First-principles data

| compound | case | theory | remark | result |
|---|---|---|---|---|
| perovskite SmAlO3 | stress-free, space group Pnma | r2SCAN+rVV10 | not checked against measurements; 4f levels left out | share of O in the valence band edge 0.93; share of Sm in the valence band edge 0.07; share of Sm in the conduction band edge 0.83; share of O in the conduction band edge 0.17 |
| anatase TiO2 with 1 Mg for Ti and 1 O vacancy in 12 formula units | lowest arrangement found, stress-free, space group P1 | r2SCAN+rVV10 | not checked against measurements | share of O in the valence band edge 0.97; share of Ti in the conduction band edge 0.94; share of O in the conduction band edge 0.06 |